DFT results

When Br replacing O (BrO) in gahnite (ZnAl2O4) (1/16 substitution) is calculated with DFT (PBEsol), the ΔE_sub is 7.1 eV.

We ran hybrid DFT (HSE06) on Ti substituting for Fe in FeSO4F (C2/c) (1 in 4) (remark: not the ground state; doubtful: it includes the strain energy of another functional's geometry) and found that its ΔE_sub is -3.9 eV.

We ran optB88-vdW on Cl replacing Se (ClSe) (site 2 of 2) in NaCrSe2 (#160) (1/14 substitution) (remark: doubtful: it includes the strain energy of another functional's geometry) and found that its ΔE_sub is -0.5 eV.

When vanadium replacing Ta in Hf2Ta2CN3 (#164) (1/8 substitution) is calculated with DFT (r2SCAN), the ΔE_sub is 0.6 eV.

We ran DFT (LDA) on Ta substituting for W in a sheet of WMoTe4 (1 in 6) (remark: doubtful: it includes the strain energy of another functional's geometry) and found that its ΔE_sub is -0.6 eV.

When Pb replacing Sn (PbSn) (3-fold site) in SnSTe (#160) (1/8 substitution) is calculated with hybrid DFT (HSE06) (remark: doubtful: it includes the strain energy of another functional's geometry), the ΔE_sub is 0.6 eV.

When Ta replacing Pd (TaPd) in pyrite-type PdN2 (1/16 substitution) is calculated with vdW-DF3-opt1 (remark: doubtful: it includes the strain energy of another functional's geometry), the ΔE_sub is -0.9 eV.

When Ca replacing La (CaLa) in Mg10LaPd2 (#69) (1/4 substitution) is calculated with DFT (PBEsol), the ΔE_sub is 0.3 eV.